bare Ru(0001) versus amorphous Si3N4 with 4.3 NH2 and 4.3 NH per nm², initial uptake of bis(ethylcyclopentadienyl)ruthenium after the inhibitor trimethoxy(propyl)silane (100 Pa; a full layer wherever it stays), precursor at 10 Pa; transition-state theory on rev-vdW-DF2//r2SCAN+rVV10 (no better than guessing on published processes) (remark: this method missed its lab check on sticking probabilities; first steps on ideal surfaces, not a film's selectivity; one patch of a glass that a learned potential made; the slab has a lower form; this approach missed its lab check on selectivity; uptake on Ru(0001) is rough; uptake on Si3N4 is rough); log10 of the relative uptake rate on Ru(0001) versus Si₃N₄ at 150 °C 5.7; log10 of the relative uptake rate on Ru(0001) versus Si₃N₄ at 250 °C 4.6; log10 of the relative uptake rate on Ru(0001) versus Si₃N₄ at 350 °C 3.8